First-principles data

| formula | symmetry | case | functional | remark | result |
|---|---|---|---|---|---|
| LiScSTe | P3m1 | on the lattice of LiLuSTe | HISS | without LO-TO splitting | highest optical phonon frequency at Γ 358 1/cm |
| normal spinel Mg2SnO4 | - | - | PBEsol | - | calculated minimum direct energy gap 1.982 eV |
| tetragonal BaCu2As2 | P4/nmm | - | AM05 | - | average DOS within approximately ±0.2 eV of the Fermi level 0.380 states/eV per atom |
| orthorhombic La2Lu3ZrGa4 | C222 | - | PBEsol | - | theoretical density 7.950 g cm⁻³; average nearest-neighbour interatomic distance 2.813 Å; lattice constant a 6.293 Å; lattice parameter b 12.35 Å; lattice constant c 6.302 Å; average distance from Lu to its 8 nearest neighbors 3.034 Å |
| tetragonal Cu2STe | P-4m2 | +0.8% biaxial strain in the (100) plane | r2SCAN | - | volume 21 Å³/atom |
| orthorhombic Ca2ThS4 | Cmmm | -1.5% uniaxial strain along [001] | r²SCAN+D3(BJ)-ATM | - | volume 27 Å³/atom |
| orthorhombic InGa2AlAs4 | Pmm2 | -0.8% biaxial strain in the (001) plane | PET-OMAD-S (machine-learned potential) | - | E(ε) − E(0) 0.849 meV atom⁻¹; mean in-plane stress (negative in compression) -0.709 GPa |
| cubic Ba2TiNbO6 | Fm-3m | at 6 GPa | MACE-MPA-0 (machine-learned potential) | - | volume 13 Å³/atom |
| TaCr2N | Cmmm | - | r2SCAN | - | volume 12 Å³/atom |
| tetragonal Ba2AgCuTe2F2 | P-4m2 | - | r2SCAN | - | volume 24 Å³/atom |
| NiSn | P63/mmc | +1.5% uniaxial strain along [0001] | r2SCAN | without LO-TO splitting | highest optical phonon frequency at Γ 245 1/cm |
| orthorhombic Zr2NbN3 | Immm | - | MACE-MPA-0 (machine-learned potential) | - | volume 12 Å³/atom |
| tetragonal LiFeBr4 | I-4 | on the lattice of LiFeCl4 | HSE06 | doubtful: it relaxed to a cell whose proportions differ from the given one's by over 8% | wavenumber of the lowest-lying optical phonon at the Brillouin zone centre (negative if imaginary) 42.13 1/cm |
| monoclinic Cu2In2SeSTe2 | C2 | - | r2SCAN | - | average distance from In to its 4 nearest neighbors 2.694 Å |
| monoclinic Ba4Zn2SbAsBi2 | Cm | - | PBEsol | - | volume 35 Å³/atom |
| monoclinic TaNbV3 | Cm | at 12 GPa | HSE12s | - | average DOS within approximately ±0.2 eV of the Fermi level 0.945 states/eV per atom |
| Be5Pt | F-43m | -2.4% biaxial strain in the (001) plane | AM05 | doubtful: the gap is so narrow that the bands may be crossed or inverted | calculated minimum direct energy gap 0.718 eV |
| monoclinic SrCaAl2Si2O8F2 | C2 | -0.75% biaxial strain in the (010) plane | r2SCAN | - | wavenumber of the lowest-lying optical phonon at the Brillouin zone centre (negative if imaginary) 72.23 1/cm; ε_∞ (isotropic average) 2.796; isotropically averaged refractive index n(λ → ∞) 1.672 |
| orthorhombic CsBi2F7 | Cmmm | - | HSE06 | - | volume 20 Å³/atom |
| MgYAuCu | F-43m | - | LDA | - | average DOS within approximately ±0.2 eV of the Fermi level 0.645 states/eV per atom; ⟨v_F⟩ 5.596 10⁵ m/s |
| α-Al4SiC4 | - | +0.75% biaxial strain in the (0001) plane | PBEsol | without LO-TO splitting | highest optical phonon frequency at Γ 890 1/cm |
| tetragonal AgPF4 | P4/mmm | - | TPSSh | - | calculated band gap 2.2 eV |
| trigonal Ti2Sn3S7Se3 | P3m1 | +0.75% uniaxial strain along [11-20] | PET-OMAD-S+D3(BJ) (machine-learned potential) | doubtful; without LO-TO splitting | highest optical phonon frequency at Γ 366 1/cm |
| rhombohedral AgAlF6 | R-3 | - | SevenNet-0 (machine-learned potential) | without LO-TO splitting | highest optical phonon frequency at Γ 566 1/cm |
| orthorhombic Sc9NiPd2 | Immm | - | HSE12s | - | calculated band gap 0.0 eV |
| monoclinic InGaBi2S2 | Cm | - | DD-r²SCANH | - | calculated band gap 1.0 eV |
| tetragonal Na2ZnSiTe4 | I-4 | - | r2SCAN | without LO-TO splitting | highest optical phonon frequency at Γ 353 1/cm |
| trigonal Sn6STe5 | P-3m1 | at 2 GPa | r2SCAN | without LO-TO splitting | highest optical phonon frequency at Γ 190 1/cm |
| orthorhombic Ag8CuNi | Cmmm | +3% biaxial strain in the (001) plane | PBEsol | without LO-TO splitting | highest optical phonon frequency at Γ 204 1/cm |
| trigonal Ti3Pt3Sn2Si | P3m1 | - | r2SCAN | without LO-TO splitting | highest optical phonon frequency at Γ 321 1/cm |
| NaAuF6 | R-3 | - | vdW-DF-C09 | - | directionally averaged hole effective mass (harmonic mean) 3.759 m_e; polycrystalline shear modulus in the Voigt-Reuss-Hill approximation 16.47 GPa; Young's modulus E in the Hill approximation 42.28 GPa; elastic tensor component C11 46.37 GPa; elastic tensor component C12 20.53 GPa |
| tetragonal ScInBiO2 | I4mm | - | SevenNet-0 (machine-learned potential) | - | volume 19 Å³/atom |